DFT results

a-SiO$_2$ (4.1 Si-CH$_3$/nm²), O atom (in CH2O2; bonded to C, and to Si of the surface) of reacted HCOOH (turned into C2H5O2 (with CH3 from the slab, on Si)), at a coverage of 0.69/nm² by HSE06 ΔSCF on r2SCAN+rVV10 geometries (remark: its lab check passed, but had no case like this; one small patch, and a learned potential made the glass; other products may be lower) => O 1s XPS peak position on a binding-energy scale zeroed at the adsorbate-free surface's vacuum level and calibrated with one measured line 537.40 eV, O 1s relative binding energy (substrate line set to zero) 0.12 eV
clean Ru(0001), reacted B2H6 (split into B2H5 (on Ru) and H (on Ru)), at a coverage of 0.99/nm² by r2SCAN on r2SCAN+rVV10 geometries (remark: other products may be lower) => post-adsorption work function φ 4.83 eV
anatase cell of 8 TiO$_2$ units in which aluminum replaces 2 of the titanium atoms and 1 oxygen atom is missing, most stable configuration found, cell and ions fully relaxed, P-1 symmetry, ideal anatase axes (a ≤ b) by DFT (LDA) (remark: the same calculation in r2SCAN+rVV10 missed its lab check; the anatase cell is partly reconstructed; a lower form of the anatase cell exists; its symmetry isn't settled) => frequency of the soft mode polarized along a 17 cm-1, soft-mode frequency (E ∥ b) 126 cm-1, c-axis soft-mode frequency 91 cm-1, Δε$_{soft}$/ε$_{ion}$ along a 0.11, Δε$_{soft}$/ε$_{ion}$ along b 0.12, Δε$_{soft}$/ε$_{ion}$ along c 0.12
a vacancy of O at the 180° domain wall on (010) in polar orthorhombic (Pca21) HfO2, with the tetragonal pattern reversed and the polar layers in register, which is locally Pbca, charge +2, defect at (0.25, 0.25, 0.25) of the non-polar parent's cell, 4-fold O site, one defect per 53 Å² of wall by LDA on r2SCAN+rVV10 geometries (remark: not checked against measurements; uncorrected for its images' field, which can attract the wall) => binding energy of the defect to the domain wall, positive for attraction -0.005 eV, absolute domain-to-domain energy difference of the defect 0.001 eV
gallium nitride, interstitial boron (B$_{\mathrm{i}}$), lowest-energy structure on the migration pathway by DFT (r2SCAN) (remark: a rival form or path lies close; not checked against measurements) => lowest principal value of the elastic dipole tensor for q = +3, E$_F$ = E$_{VBM}$ (positive = expansive) 14.1 eV, elastic dipole tensor, middle principal component, q = +3, E$_F$ at VBM, positive if the defect expands the lattice 17.5 eV, largest eigenvalue of the defect force-dipole tensor at charge +3, with the Fermi level at the valence band edge (positive when the defect expands the lattice) 17.5 eV
slab of Ge(111) whose top-layer atoms are each capped with one H, etch step (*Ge)3GeH + H2O(g) → (*Ge)3Ge(OH) + H2(g) (H2O replacing H), computational cell spanning 1.25 nm² in the surface plane by HSE06-D3(BJ)//r2SCAN+rVV10 with a ωB97M-V cluster correction (remark: not checked against measurements) => initial-state adsorption energy E$_{ad}$ (negative for binding) -0.11 eV, relative energy of the separated products (separated reactants = 0) 0.06 eV, E(adsorbed products) − E(separated reactants) 0.00 eV, energy required to desorb the volatile reaction product 0.06 eV
the reaction RhF6(g) + 3 Al(CH3)3(g) → Rh(s) + 3 Al(CH3)F2(g) + 6 CH3(g) by ωB97M(2) with measured sublimation enthalpies (remark: the same calculation in ωB97M-V missed its lab check) => heat of reaction at 298 K (ΔH) -7.50 eV
beta-silicon nitride, complex of phosphorus incorporated on the silicon sublattice and interstitial hydrogen (P$_{\mathrm{Si}}$–H$_{\mathrm{i}}$), M$_{tot}$ = 0 μ_B at q = +2, M$_{tot}$ = 1 μ_B at q = +1, metastable state at q = +1 by hybrid DFT (HSE06) (remark: one charge is never the lowest (negative U); the pair isn't bound at some charges; from an extrapolated curve; such barriers missed their lab check, and real ones can be far lower) => classical electron capture barrier at charge +2 from the configuration coordinate diagram 0.11 eV, Marcus barrier height for electron trapping at the defect with charge +2 0.00 eV, non-radiative hole-capture barrier by Marcus theory, starting from charge state +1 1.19 eV